Computed values

formula & symmetry & system & functional & frequency below which heat is carried (50%) [cm-1] & frequency below which heat is carried (90%) [cm-1] \\
\hline
double perovskite OsInSr2O6 & - & 300 K & r2SCAN & 60 & 200 \\
CaPdIrO6 & P-31c & at 600 K & r2SCAN & 81 & 159 \\
TiHf7O16 & No. 2 & 300 K & r2SCAN & 58 & 173 \\
WZrO4 & No. 141 & 600 K & r²SCAN+U & 105 & 423 \\
BiGeSbO6 & P-31c & at 300 K & r2SCAN & 65 & 314 \\
BaTe3O7 & No. 14 & 300 K & r2SCAN & 33 & 254 \\
YBO3 & No. 2 & 600 K & r2SCAN & 78 & 244 \\
KSrBe2B2O6F & No. 176 & 300 K & r2SCAN & 118 & 592 \\
Heusler MnCo2Si & - & 600 K & r2SCAN & 156 & 280 \\
CuGd2RbSe4 & No. 63 & 300 K & r²SCAN+rVV10 & 37 & 81 \\
O3-RhNaO2 & - & 300 K & r2SCAN & 135 & 204 \\
chopinite Mg3P2O8 & - & 300 K & r2SCAN & 84 & 195 \\